Computed values

Q: What does DFT-HSE06 give for MgC2 in P42/mnm, no. 136 (+1.5% biaxial strain in the (110) plane) (remark: doubtful)?
A: The mh* (harmonic average over directions) is 1.443 m0.